1. rhombohedral Sr$_6$P$_3$N(0001) surface (R$\bar{3}$): r²SCAN (remark: may be polar) surface energy per unit area 0.65 J/m2
2. rhombohedral TiTaC$_2$(10$\bar{1}$4) surface (R$\bar{3}$m): r²SCAN+rVV10 surface energy per unit area 2.02 J/m2
3. PaZr2 (Cmcm), (130) surface: r²SCAN+rVV10 surface energy per unit area 1.95 J/m2
4. triclinic Sr$_2$BiV$_3$O$_{11}$(001) surface (P$\bar{1}$): r²SCAN+U surface energy per unit area 0.41 J/m2
5. monoclinic BiTiO$_3$Br(001) surface (C2/m): r²SCAN+rVV10 surface energy per unit area 0.18 J/m2
6. orthorhombic Cu$_{16}$Cd$_7$FeSn$_8$Te$_{16}$S$_{16}$(111) surface (Fmm2): r²SCAN+rVV10 surface energy per unit area 0.51 J/m2
7. cubic Pt$_6$CuGa(110) surface (Fm$\bar{3}$m): r²SCAN surface energy per unit area 1.81 J/m2
8. Cr2AlB2 (Cmmm), (041) surface: r²SCAN surface energy per unit area 2.28 J/m2
9. Heusler Au$_2$ZrIn(331) surface (Fm$\bar{3}$m): PBEsol (remark: perhaps lowered by a distortion) surface energy per unit area 1.18 J/m2
10. orthorhombic LaNi(010) surface (Cmcm), spin-unpolarized: r²SCAN surface energy per unit area 0.60 J/m2
11. cubic Ti$_2$Ni$_{21}$B$_6$(100) surface (Fm$\bar{3}$m): r²SCAN surface energy per unit area 2.80 J/m2
12. cubic yttrium manganese oxide (YMn₇O₁₂) (Im3̄), (321) surface plane: r²SCAN surface energy per unit area 1.30 J/m2